Simulation summary

DFT-LDA gives Ir substituting for V in V2AlC MAX phase (P63/mmc) (1 in 16) a density of electronic states g(E) within roughly 0.4 eV on either side of the Fermi level of 0.587 states/eV per atom. hybrid DFT (HSE06) gives a (11-20) slab of MgSc2Hf (R-3m) (slab thickness = 11.1 Å) a density of electronic states g(E) within roughly 0.2 eV on either side of the Fermi level of 0.843 states/eV per atom. TASK predicts that Bi2Se2Te (R3m) has a harmonic mean of the directional hole effective masses of 0.329 m0. DFT (PBEsol) predicts that TaTiNbW4Cr (Cm) has a calculated band gap of 0.00 eV. hybrid DFT (HSE06) gives a neutral Ar interstitial in CsTiO6I (P312) (27-atom cell) a calculated widest DOS gap near the Fermi level EF of 3.764 eV and a calculated HOMO-LUMO energy gap ΔEHL of 3.764 eV. DFT-LDA gives a (110) slab of MgGeN2 (I-42d) (slab thickness = 6.6 Å) an ionization potential of 5.40 eV. hybrid DFT (HSE06) gives tin incorporated on the magnesium sublattice (Sn_{Mg}) (next to 2 Ag, 1 Au, 5 La and 4 Mg) in Mg4La2AuAg (Amm2) (1 in every 16 substituted) (remark: doubtful: it includes the strain energy of another functional's geometry) a ΔE_sub of -0.66 eV. MACE-MPA-0 (machine-learned potential) gives Ca2Mg3La (P4/mmm) an arithmetic mean of the Voigt and Reuss shear moduli of 16.92 GPa, a Young's modulus (Voigt–Reuss–Hill average) of 42.25 GPa, a single-crystal elastic constant C11 of 40.28 GPa, a single-crystal elastic constant C12 of 22.74 GPa, a single-crystal elastic constant C13 of 22.13 GPa and a single-crystal elastic constant C33 of 37.72 GPa. hybrid DFT (HSE06) gives the (100) surface of LaRh2Si2N (I4/mmm) (8.0 Å film) a calculated band gap of 0.00 eV. HISS gives the (100) surface of GaAl4P2As3 (I-4m2) (5.9 Å film) a calculated Eg (direct) of 1.352 eV. hybrid DFT (HSE06) gives a (001) surface slab of Mn2Zn5 (t_film ≈ 10 Å, surface ∥ parent {11-23}_hex) (remark: not the ground state) a density of electronic states g(E) within roughly 0.2 eV on either side of the Fermi level of 0.288 states/eV per atom, an electron spin polarization in an energy window around EF of -12.73 % and a max. atomic spin moment ms of 4.322 μ_B. hybrid DFT (HSE06) predicts that a (10-10) slab of hexagonal YH3O3 (slab thickness = 10.8 Å) has a calculated Eg (direct) of 5.385 eV. hybrid DFT (HSE06) gives a neutral yttrium-on-lanthanum antisite defect (Y_{La}) (next to 8 La and 4 Y) in MgLa2Y (P4mm) (32-atom supercell) a density of electronic states g(E) within roughly 0.4 eV on either side of the Fermi level of 1.072 states/eV per atom. hybrid DFT (HSE06) gives Ga substituting for Al (site 1 of 3) in Pt2NiAl3 (R3m) (1 in 12) (remark: doubtful: it includes the strain energy of another functional's geometry) a ΔE_sub of 0.48 eV. SevenNet-l3i5 (machine-learned potential) predicts that indium incorporated on the cadmium sublattice (In_{Cd}) (site 2 of 5) in Cd5Zn3S8 (P3m1) (1 in every 15 substituted) has a ΔE_sub of 0.12 eV. HISS predicts that a (010) slab of Ca2Cu2Si (C2/c) (slab thickness = 11.0 Å) has a work function of 3.16 eV.